First-principles data

[rev-vdW-DF2] NiCl2 adsorbed on Ni-terminated δ-Ni2Si(100) (axes b < a < c) precovered with 7.6 CH3 per nm², 1.05 nm² cell (remark: this method missed its lab check on clean surfaces; the search may have missed a lower arrangement of the layer): adsorption energy (negative if bound) = -1.55 eV, change in adsorption energy from the clean surface (positive if weaker) = 2.33 eV
[RPBE//rev-vdW-DF2] Ni(CH2CHCH2)2 adsorbed on Si-terminated NiSi2(111) precovered with 15.6 Si per nm², 1.15 nm² cell (remark: the same calculation in rev-vdW-DF2 missed its lab check on clean surfaces): adsorption energy (negative if bound) = -0.54 eV, change in adsorption energy from the clean surface (positive if weaker) = 0.98 eV
[RPBE//rev-vdW-DF2] Al(CH3)3 adsorbed on Ru(0001) with an O precoverage of 9.8 nm⁻², slab cell with a surface area of 1.02 nm² (remark: the same calculation in rev-vdW-DF2 missed its lab check on clean surfaces; an adsorbed state may be short-lived): adsorption energy (negative if bound) = 0.29 eV, change in adsorption energy from the clean surface (positive if weaker) = 0.65 eV
[HSE06-D3//r2SCAN+rVV10] CF4 adsorbed on GaN(0001), with NH2 on three in four of the top Ga atoms and NH3 on the rest, coverage 0.95 per nm², intact (remark: not checked against measurements; the slab has an unscreened polarization field): adsorption energy (negative if bound) = -0.14 eV